Simulation summary

Q: What does DFT-r2SCAN give for an O atom (bonded to 1 In, 1 Ga and 1 Zn; 1.74 Å from the defect) at interstitial H (charge +1; as a hydroxyl; nearest metals Ga at 2.3 Å, Zn at 2.5 Å, In at 2.6 Å, In at 2.9 Å and Ga at 2.9 Å) in In-Ga-Zn oxide (amorphous, 1:3:6 metal atomic ratio) (remark: such values missed their lab check; a learned potential made the glass; the sign means little, as η is near 1)?
A: The quadrupole coupling C_Q of ¹⁷O is 4.43 MHz and the field-gradient asymmetry η is 0.92.

Q: What does r2SCAN with semicore states give for an O atom (bonded to 4 Zn at 1.93 to 2.01 Å) in amorphous Ga-Zn mixed oxide with a molar Ga-to-Zn ratio of 1:1 (defect-free, quenched sample 2) (remark: such values missed their lab check; a learned potential made the glass)?
A: The quadrupole coupling C_Q of ¹⁷O is 1.71 MHz.

Q: What does HSE06 on r2SCAN geometries give for an O atom (bonded to 1 In, 1 Ga and 1 Zn; 2.73 Å from the defect) at an O vacancy (charge +2; the missing O was bonded to 1 In, 1 Ga and 2 Zn; nearest metals Zn at 1.8 Å, Zn at 1.8 Å, Ga at 2.7 Å, In at 3.0 Å and Zn at 3.0 Å) in a-InGaZnO₄ model prepared by cooling at 3 K/ps (remark: such values missed their lab check; a learned potential made the glass; includes a lasting rearrangement of the glass; the sign means little, as η is near 1)?
A: The quadrupole coupling C_Q of ¹⁷O is -4.93 MHz.

Task: estimate the DFT-r2SCAN result for an O atom (bonded to 3 In; 3.55 Å from the defect) at an O vacancy (charge 0; the missing O was bonded to 2 In and 1 Ga; nearest metals In at 1.7 Å, In at 2.3 Å, Ga at 2.4 Å, Ga at 3.1 Å and Zn at 3.5 Å) in In-Ga-Zn oxide (amorphous, 3:1:2 metal atomic ratio) (remark: such values missed their lab check; a learned potential made the glass; it may ionize in a larger cell).
Answer: quadrupole coupling C_Q of ¹⁷O 5.98 MHz and field-gradient asymmetry η 0.56

Q: What does HSE06 on r2SCAN geometries give for an O atom (bonded to 3 In and 1 Zn at 1.94 to 2.23 Å) in In-Ga-Zn oxide (amorphous, 3:2:1 metal atomic ratio) (defect-free, quenched sample 1) (remark: such values missed their lab check; a learned potential made the glass)?
A: The quadrupole coupling C_Q of ¹⁷O is 3.21 MHz.

Task: estimate the LAK on r2SCAN geometries result for an O atom (bonded to 3 In and 1 Zn; 3.66 Å from the defect) at an O vacancy holding one H (charge -1; as H on metal; the missing O was bonded to 2 In and 1 Ga; nearest metals Ga at 1.5 Å, In at 1.7 Å, In at 2.3 Å, Ga at 3.8 Å and In at 3.9 Å) in In-Ga-Zn oxide (amorphous, 2:1:1 metal atomic ratio) (remark: such values missed their lab check; a learned potential made the glass; metals trap two of the electrons, and in HSE06 such forms are almost never as stable as charge +1; the sign means little, as η is near 1).
Answer: quadrupole coupling C_Q of ¹⁷O -2.88 MHz

Task: estimate the DFT-r2SCAN result for an O atom (bonded to 1 Ga and 2 Zn; 2.96 Å from the defect) at an O vacancy holding one H (charge -1; as H on metal; the missing O was bonded to 1 Ga and 2 Zn; nearest metals Ga at 1.8 Å, Zn at 2.0 Å, Zn at 2.6 Å, Zn at 3.2 Å and Zn at 3.7 Å) in amorphous In-Ga-Zn oxide (In:Ga:Zn = 1:1:2) (remark: such values missed their lab check; a learned potential made the glass; it may ionize in a larger cell; metals trap two of the electrons, and in HSE06 such forms are almost never as stable as charge +1; includes a lasting rearrangement of the glass).
Answer: quadrupole coupling C_Q of ¹⁷O 4.76 MHz and field-gradient asymmetry η 0.67

Q: What does DFT-r2SCAN give for an O atom (bonded to 4 In; to 3 In without the defect; 3.51 Å from the defect) at interstitial H (charge +1; as a hydroxyl; nearest metals In at 2.7 Å, In at 2.8 Å, In at 2.8 Å, In at 3.0 Å and In at 3.0 Å) in amorphous In-Ga mixed oxide with a molar In-to-Ga ratio of 3:1 (remark: such values missed their lab check; a learned potential made the glass; includes a lasting rearrangement of the glass)?
A: The quadrupole coupling C_Q of ¹⁷O is 1.76 MHz and the field-gradient asymmetry η is 0.54.

Task: estimate the HSE06 on r2SCAN geometries result for an O atom (bonded to 3 In and 1 Zn; 3.96 Å from the defect) at an O vacancy (charge +2; the missing O was bonded to 4 In; nearest metals In at 2.1 Å, In at 2.2 Å, In at 2.4 Å, In at 2.8 Å and In at 3.6 Å) in amorphous In-Zn mixed oxide with a molar In-to-Zn ratio of 5:1 (remark: such values missed their lab check; a learned potential made the glass).
Answer: quadrupole coupling C_Q of ¹⁷O -1.05 MHz

Task: estimate the LAK on r2SCAN geometries result for an O atom (bonded to 2 In and 2 Zn; 3.73 Å from the defect) at an O vacancy holding two H (charge +2; as one H on metal and a hydroxyl; the missing O was bonded to 1 In and 3 Zn; nearest metals Zn at 1.9 Å, Zn at 1.9 Å, In at 2.4 Å, Zn at 2.5 Å and Zn at 3.0 Å) in amorphous In-Zn mixed oxide with a molar In-to-Zn ratio of 1:3 (remark: such values missed their lab check; a learned potential made the glass).
Answer: quadrupole coupling C_Q of ¹⁷O 3.10 MHz

Task: estimate the LAK on r2SCAN geometries result for an O atom (bonded to 2 Ga at 1.84 to 1.89 Å) in amorphous Ga-Zn oxide (Ga:Zn = 2:1) (defect-free, quenched sample 2) (remark: such values missed their lab check; a learned potential made the glass).
Answer: quadrupole coupling C_Q of ¹⁷O 4.31 MHz

Q: What does HSE06 on r2SCAN geometries give for an O atom (bonded to 1 In, 2 Ga and 1 Zn at 1.89 to 2.37 Å) in amorphous In-Ga-Zn oxide (In:Ga:Zn = 4:2:3) (defect-free, quenched sample 6) (remark: such values missed their lab check; a learned potential made the glass)?
A: The quadrupole coupling C_Q of ¹⁷O is -3.48 MHz.

Q: What does LAK on r2SCAN geometries give for an O atom (bonded to 1 In and 2 Ga; 2.78 Å from the defect) at interstitial H (charge -1; as H on metal; nearest metals Ga at 1.6 Å, Ga at 2.4 Å, Ga at 2.7 Å, Ga at 2.8 Å and Zn at 3.4 Å) in In-Ga-Zn oxide (amorphous, 1:2:1 metal atomic ratio) (remark: such values missed their lab check; a learned potential made the glass; usually not the lowest form at this charge)?
A: The quadrupole coupling C_Q of ¹⁷O is 5.53 MHz.

Task: estimate the HSE06 on r2SCAN geometries result for an O atom (bonded to 2 In and 2 Zn; 3.56 Å from the defect) at an O vacancy (charge +2; the missing O was bonded to 1 In and 3 Zn; nearest metals Zn at 1.9 Å, In at 2.1 Å, Zn at 2.2 Å, Zn at 3.1 Å and Zn at 3.2 Å) in amorphous In-Zn mixed oxide with a molar In-to-Zn ratio of 1:1 (remark: such values missed their lab check; a learned potential made the glass).
Answer: quadrupole coupling C_Q of ¹⁷O 1.24 MHz

Task: estimate the HSE06 on r2SCAN geometries result for an O atom (bonded to 3 Ga; 2.40 Å from the defect) at an O vacancy holding two H (charge +2; as one H on metal and a hydroxyl; the missing O was bonded to 4 Ga; nearest metals Ga at 1.8 Å, Ga at 2.0 Å, Ga at 2.2 Å, Ga at 2.2 Å and Ga at 3.3 Å) in amorphous In-Ga oxide (In:Ga = 1:2) (remark: such values missed their lab check; a learned potential made the glass).
Answer: quadrupole coupling C_Q of ¹⁷O 5.15 MHz

Task: estimate the HSE06 on r2SCAN geometries result for an O atom (bonded to 3 Ga; 2.56 Å from the defect) at an O vacancy holding one H (charge -1; as H on metal; the missing O was bonded to 3 Ga; nearest metals Ga at 1.9 Å, Ga at 2.0 Å, Ga at 2.6 Å, Ga at 3.2 Å and Ga at 3.4 Å) in amorphous In-Ga oxide (In:Ga = 1:5) (remark: such values missed their lab check; a learned potential made the glass; metals trap two of the electrons, and in HSE06 such forms are almost never as stable as charge +1).
Answer: quadrupole coupling C_Q of ¹⁷O 5.06 MHz